{"formula": "ReW₂S₆", "sg": "Cm, no. 8", "xc": "r2SCAN+D3(BJ)", "average interlayer spacing [angstrom]": 6.130}
{"formula": "SnWS₄", "sg": "Cm, no. 8", "xc": "r2SCAN+rVV10", "average interlayer spacing [angstrom]": 5.969}
{"formula": "BiSbTe₃", "sg": "P2₁/m, no. 11", "xc": "r2SCAN+D3(BJ)", "average interlayer spacing [angstrom]": 10.42}
{"formula": "ScSbSe₂Te", "sg": "Cm, no. 8", "xc": "r2SCAN+D3(BJ)", "average interlayer spacing [angstrom]": 9.833}
{"formula": "SnSb₃Te₆", "sg": "Cm, no. 8", "xc": "r2SCAN+D3(BJ)", "average interlayer spacing [angstrom]": 10.30}
{"formula": "TiSnSe2Te2", "sg": "P2/m", "xc": "r2SCAN+D3(BJ)", "average interlayer spacing [angstrom]": 6.404}
{"formula": "SnIrS₄", "sg": "P2/m, no. 10", "xc": "r2SCAN+D3(BJ)", "average interlayer spacing [angstrom]": 5.033}
{"formula": "antimony trisulfide", "sg": "P2₁/c, no. 14", "xc": "HSE06+D3", "average interlayer spacing [angstrom]": 5.040}
{"formula": "Sn₃S₂Se₄", "sg": "C2/m, no. 12", "xc": "r2SCAN+D3(BJ)", "average interlayer spacing [angstrom]": 6.172}
{"formula": "Hf2ZrTaSe8", "sg": "Pm", "xc": "r2SCAN+D3(BJ)", "average interlayer spacing [angstrom]": 6.199}
{"formula": "W₂SeTe₃", "sg": "P2₁/m, no. 11", "xc": "r2SCAN+rVV10", "average interlayer spacing [angstrom]": 7.053}
{"formula": "VSn4Se10", "sg": "C2/m", "xc": "rVV10", "average interlayer spacing [angstrom]": 5.853}
{"formula": "Pt₄HfS₄Se₆", "sg": "C2/m, no. 12", "xc": "r2SCAN+D3(BJ)", "average interlayer spacing [angstrom]": 5.599}
{"formula": "Zr₂Hf₃S₂Se₈", "sg": "Cm, no. 8", "xc": "r2SCAN+D3(BJ)", "average interlayer spacing [angstrom]": 6.150}
{"formula": "PtSn2V2Se10", "sg": "Cm", "xc": "r2SCAN+rVV10", "average interlayer spacing [angstrom]": 5.771}
{"formula": "SnGeBi₄Se₈", "sg": "Cm, no. 8", "xc": "r2SCAN+D3(BJ)", "average interlayer spacing [angstrom]": 13.44}
{"formula": "RhSbS3", "sg": "P21/m", "xc": "r2SCAN+D3(BJ)", "average interlayer spacing [angstrom]": 8.929}
{"formula": "TaOI₂", "sg": "C2/m, no. 12", "xc": "HSE06+D3", "average interlayer spacing [angstrom]": 7.648}
{"formula": "HgIrCl6", "sg": "C2", "xc": "r2SCAN+D3(BJ)", "average interlayer spacing [angstrom]": 5.532}
{"formula": "Ga₂SeS", "sg": "Pm, no. 6", "xc": "r2SCAN+D3(BJ)", "average interlayer spacing [angstrom]": 7.921}
{"formula": "W₂O₃I₄", "sg": "C2/m, no. 12", "xc": "r2SCAN+rVV10", "average interlayer spacing [angstrom]": 8.217}
{"formula": "W3MoS8", "sg": "Pm", "xc": "r2SCAN+D3(BJ)", "average interlayer spacing [angstrom]": 6.172}
{"formula": "PtTaSe₂Te₂", "sg": "Pm, no. 6", "xc": "r2SCAN+D3(BJ)", "average interlayer spacing [angstrom]": 6.439}
{"formula": "HfZrS2Te2", "sg": "P2/m", "xc": "r2SCAN+rVV10", "average interlayer spacing [angstrom]": 6.511}
{"formula": "Pt₂STe₃", "sg": "C2/m, no. 12", "xc": "r2SCAN+D3(BJ)", "average interlayer spacing [angstrom]": 6.030}
{"formula": "ruthenium diselenide", "sg": "C2/m, no. 12", "xc": "HSE06+D3", "average interlayer spacing [angstrom]": 5.975}
{"formula": "MoTiZr₂Se₈", "sg": "C2/m, no. 12", "xc": "r2SCAN+rVV10", "average interlayer spacing [angstrom]": 6.140}
{"formula": "AlBiSe", "sg": "P21/m", "xc": "HSE06+D3", "average interlayer spacing [angstrom]": 6.122}
{"formula": "Sn₂S₂SeTe", "sg": "Pm, no. 6", "xc": "r2SCAN+D3(BJ)", "average interlayer spacing [angstrom]": 6.232}
{"formula": "Hf2ZrNbS8", "sg": "Pm", "xc": "r2SCAN+D3(BJ)", "average interlayer spacing [angstrom]": 5.855}
{"formula": "Sn₃TiS₂Se₆", "sg": "Cm, no. 8", "xc": "HSE06+D3", "average interlayer spacing [angstrom]": 6.259}
{"formula": "Ta₂NiS₆", "sg": "C2/m, no. 12", "xc": "r2SCAN+D3(BJ)", "average interlayer spacing [angstrom]": 5.861}